Calculated properties

trigonal In8N3As4Sb (No. 156) by MACE-MPA-0 (machine-learned potential) => V/N 24.5 Å³ per atom